DFT results

With r²SCAN, we obtain for YGa in Cmcm an energy of cohesion of 4.24 eV/atom.
With PBE+D3, we obtain for cubic intermetallic Ni2TiAl in Fm-3m an a of 5.823 angstrom. Measurements on it find a = 5.85 Å (L2_1 (Heusler)).